Calculated properties

TaAg₂ (Cmcm) by PBEsol+SOC → DOS within ~0.2 eV of EF 0.663 states/eV per atom
Ni₇Ag (Fm3̄m) by LDA (remark: doubtful) → DOS within ~0.2 eV of EF 1.638 states/eV per atom
HfWCu₄ (F4̄3m) by PBEsol+SOC → DOS within ~0.2 eV of EF 1.365 states/eV per atom, max. atomic spin moment ms 0.001 μB
Ti₂TaSb (P4/mmm) by PBEsol → DOS within ~0.2 eV of EF 0.706 states/eV per atom, ⟨vF⟩ 3.461 10⁵ m/s, shear modulus (VRH average) 80.27 GPa, VRH Young's modulus 204.1 GPa, C11 227.5 GPa, C12 120.4 GPa
NbO₂At (Cmcm) by LDA → DOS within ~0.2 eV of EF 0.118 states/eV per atom
Ca₂LaN₂ (R3̄m) by HSE12 → DOS within ~0.2 eV of EF 0.122 states/eV per atom
CuCdAs (P6₃mc), lattice fixed to that of CuZnAs by PBEsol → DOS within ~0.2 eV of EF 0.076 states/eV per atom
Ti₂CSi MAX phase by LDA (VWN) (remark: doubtful) → DOS within ~0.2 eV of EF 0.385 states/eV per atom
TiCu₃ (P6₃/mmc), lattice fixed to that of TiRh₃ by r2SCAN → DOS within ~0.2 eV of EF 0.981 states/eV per atom
Ti₄TaCo₅ (P4/mmm) by MS-B86bl → DOS within ~0.2 eV of EF 0.704 states/eV per atom, spin polarization ratio near the Fermi energy 31.48 %, max. atomic spin moment ms 1.178 μB
Sc₃As₂S (P3̄m1), ε_biax = +3.6% in the (0001) plane by PBEsol → DOS within ~0.2 eV of EF 0.330 states/eV per atom, E_strain 24.45 meV per atom, average in-plane stress (σxx + σyy)/2 (tensile > 0) 5.525 GPa
B2 CoAl (Pm3̄m) by PBEsol+SOC → DOS within ~0.2 eV of EF 0.473 states/eV per atom